compound; symmetry; case; method; calculated band gap Eg [eV]
NbCu5; F-43m; on the lattice of ZrCu5; PBEsol; 0.00
PbSn2Si; R3m; -; HSE06; 0.00